Computed values

At the r2SCAN meta-GGA level, BCNi4 [I422, #97] shows an electronic DOS in a window of about ±0.4 eV centered on the Fermi energy of 0.552 states/eV per atom and a ΔE_mix vs. I4/mcm Ni2B and I4/mcm Ni2C of 7.991 meV/atom.

According to PET-OMat-S (machine-learned potential), a neutral indium vacancy defect (VIn) (7-fold site) in In7Ni3 [Im-3m, #229] (40-atom cell, Ni-rich growth conditions) has an energy of formation of 0.8 eV.

According to HSE06 hybrid DFT, the (100) surface of Pb4SnS5 [I4/m] (9.3 Å film) (remark: doubtful: the cells may differ in a second way, such as a distortion that only some of them made, so their differences needn't come from the stated change) has an IP of 4.8 eV.

According to r2SCAN meta-GGA, a palladium atom occupying an antimony lattice site (PdSb) in permingeatite (Cu3SbSe4) (1 of 4 replaced) has a ΔE_sub of 0.3 eV.